W2MoNiB3 (space group Cmcm) was studied in DFT-r2SCAN, where its electrons per atom (filled shells, W 5d) equals 4.9, its band centre from the Fermi level (filled shells, W 5d) equals -4.00 eV, its electrons per atom (filled shells, Mo 4d) equals 5.2, its band centre from the Fermi level (filled shells, Mo 4d) equals -4.01 eV, its electrons per atom (filled shells, Ni 3d) equals 8.7 and its band centre from the Fermi level (filled shells, Ni 3d) equals -3.15 eV.

cubic intermetallic Gd3Ni6Ga2 (space group No. 229) was studied in DFT-r2SCAN, where its electrons per atom (filled shells, Ga 4s) equals 1.2, its band centre from the Fermi level (filled shells, Ga 4s) equals -7.31 eV, its electrons per atom (filled shells, Ga 4p) equals 2.5 and its band centre from the Fermi level (filled shells, Ga 4p) equals -3.23 eV.